Within r²SCAN+rVV10, a (01-2) slab of GeTe3 (space group P1, #1) is found to have a surface energy of 0.31 J/m2.